Simulation summary

MgNiO2 (space group C2/m), neutral O vacancy (next to 2 Mg and 4 Ni), 24-atom cell; vdW-DF2; computed ε(lowest unoccupied) − ε(highest occupied): 0.000 eV
rhombohedral graphite (carbon) (space group R3̄m), -0.75% biaxial strain in the (0001) plane; rev-vdW-DF2; computed ε(lowest unoccupied) − ε(highest occupied): 0.000 eV